Within r2SCAN+rVV10, ZnIn4P4S [R3m] is found to have a lattice thermal conductivity along a at 300 K by the Boltzmann equation in r2SCAN of 11.58 W/(m K), a lattice thermal conductivity along b at 300 K by the Boltzmann equation in r2SCAN of 11.58 W/(m K), a lattice thermal conductivity along c at 300 K by the Boltzmann equation in r2SCAN of 12.68 W/(m K), a free path beyond which half of the heat is carried at 300 K by the Boltzmann equation in r2SCAN of 176.4 nm, a mean lattice thermal conductivity with one isotope of each element at 300 K by the Boltzmann equation in r2SCAN of 12.05 W/(m K) and a share of the heat-carrying phonons' scattering that is by four-phonon collisions at 300 K by the Boltzmann equation in r2SCAN of 17.0 %.

Within Boltzmann equation in r2SCAN, Sc3AsTe3 [I4132] (temperature: 300) is found to have a mean width of the phonons, as a share of their frequency, at 300 K by the Boltzmann equation in r2SCAN of 1.27 % and a share of the lattice thermal conductivity that is tunnelling between modes at 300 K by the Boltzmann equation in r2SCAN of 6.32 %.

Within isotropic Eliashberg theory in r2SCAN, La6ZnSi2 [Immm] is found to have a superconducting temperature by isotropic Eliashberg theory in r2SCAN, with any correction for spin-orbit coupling of 1.0 K.

sulvanite-type Cu3TaTe4 was studied in r2SCAN+rVV10, where its density equals 7.11 g/cm³, its energy above competing phases equals -72 meV/atom and its cohesive energy equals 4.11 eV/atom.